Formula  Case  Theory  Q_Bader of Cu (ground state) [e]  Cu Bader charge (core-hole state, incl. hole charge) [e]
Cu(100) (clean surface)  surface Cu atom (bonded to 8 Cu, and to O of the adsorbate; 0.1 Å above the adsorbate-free surface's top heavy atom) beside intact adsorbed acetic acid, at a coverage of 0.99/nm²  r2SCAN on r2SCAN+rVV10 geometries  0.19  0.67